DFT results

hexagonal TmPt2Sn in P6_3/mmc, no. 194 was studied in r2SCAN, where its nearest neighbours (Pt–Sn) equals 2.72 Å and its nearest neighbours (Tm–Pt) equals 2.97 Å. Within r2SCAN, cubic Hf6Pd7Ga16 in Fm-3m, no. 225 is found to have a nearest neighbours (Pd–Ga) of 2.52 Å and a nearest neighbours (Hf–Ga) of 2.82 Å. monoclinic BaAl3Ge2 in C2/m, no. 12 was studied in r2SCAN, where its nearest neighbours (Al–Ge) equals 2.53 Å and its nearest neighbours (Ba–Ge) equals 3.41 Å. Within r2SCAN, monoclinic Sr2RuSbO6 in P2_1/c, no. 14 is found to have a nearest neighbours (Sb–O) of 1.98 Å, a nearest neighbours (Ru–O) of 2.05 Å and a nearest neighbours (Sr–O) of 2.49 Å. Ca2LaZn2 in P4/mbm was studied in r2SCAN, where its nearest neighbours (Zn–Zn) equals 2.45 Å, its nearest neighbours (La–Zn) equals 3.06 Å and its nearest neighbours (Ca–Zn) equals 3.33 Å. Ag2SnSb in C2/m was studied in r2SCAN, where its nearest neighbours (Ag–Ag) equals 2.86 Å, its nearest neighbours (Ag–Sb) equals 2.87 Å and its nearest neighbours (Ag–Sn) equals 2.94 Å. rhombohedral RbNdTeSe in R3m, no. 160 was studied in r2SCAN+rVV10, where its nearest neighbours (Nd–Se) equals 3.00 Å, its nearest neighbours (Nd–Te) equals 3.17 Å and its nearest neighbours (Rb–Se) equals 3.47 Å. Within r2SCAN+rVV10, orthorhombic Bi3Te in Pmmn, no. 59 is found to have a nearest neighbours (Bi–Bi) of 3.21 Å and a nearest neighbours (Bi–Te) of 3.22 Å. Within r2SCAN, orthorhombic GdNpPO in Pmc2_1, no. 26 is found to have a nearest neighbours (Gd–O) of 2.30 Å, a nearest neighbours (Np–O) of 2.35 Å and a nearest neighbours (Gd–P) of 2.72 Å. Within r2SCAN, tetragonal Ta2CoAu in P4mm, no. 99 is found to have a nearest neighbours (Ta–Co) of 2.59 Å, a nearest neighbours (Co–Au) of 2.75 Å and a nearest neighbours (Ta–Au) of 2.77 Å. Within r2SCAN+U, monoclinic PbZnCo2F8 in P2/m, no. 10 is found to have a nearest neighbours (Co–F) of 2.01 Å, a nearest neighbours (Zn–F) of 2.02 Å and a nearest neighbours (Pb–F) of 2.37 Å. Within r2SCAN+rVV10, cubic Rb2NaEuCl6 in Fm-3m, no. 225 is found to have a nearest neighbours (Eu–Cl) of 2.65 Å, a nearest neighbours (Na–Cl) of 2.66 Å and a nearest neighbours (Rb–Cl) of 3.76 Å. triclinic C3H12N12O3 in P-1, no. 2 was studied in r2SCAN+rVV10, where its nearest neighbours (H–N) equals 1.01 Å, its nearest neighbours (C–H) equals 1.09 Å, its nearest neighbours (O–N) equals 1.24 Å, its nearest neighbours (N–N) equals 1.29 Å and its nearest neighbours (C–N) equals 1.33 Å. Within r2SCAN+rVV10, tetragonal Sn2BiTe in I4_1/amd, no. 141 is found to have a nearest neighbours (Sn–Bi) of 3.13 Å and a nearest neighbours (Sn–Te) of 3.13 Å. monoclinic Au5AlSn2 in C2/m, no. 12 was studied in r2SCAN, where its nearest neighbours (Au–Al) equals 2.59 Å and its nearest neighbours (Au–Sn) equals 2.95 Å. Within r2SCAN, triclinic LiCd4Ge5O14(OH) in P-1, no. 2 is found to have a nearest neighbours (O–H) of 1.04 Å, a nearest neighbours (Ge–O) of 1.72 Å, a nearest neighbours (Li–O) of 1.94 Å and a nearest neighbours (Cd–O) of 2.20 Å.